r²SCAN run on melt-quenched amorphous InGaZnO4 (quench rate 270 K/ps), O atom (neighbours Ga at 1.85 Å (which has 4 O), Zn at 1.92 Å (4 O), In at 2.09 Å (4 O); 2.61 Å from the defect) at an O vacancy (charge +1; the missing O was bonded to 2 In and 2 Zn; nearest metals Zn at 1.9 Å, In at 2.2 Å, In at 2.3 Å, Zn at 2.5 Å and Zn at 3.2 Å) (remark: not checked against measurements; a learned potential made the glass; this form is never the stable one in HSE06) finished: one-third of the trace of the ¹⁷O hyperfine tensor = -85.0 MHz, smallest-magnitude principal value of the ¹⁷O hyperfine tensor = -78.0 MHz, intermediate-magnitude principal component of the oxygen-17 hyperfine interaction = -78.0 MHz, principal ¹⁷O hyperfine coupling constant of largest magnitude = -100 MHz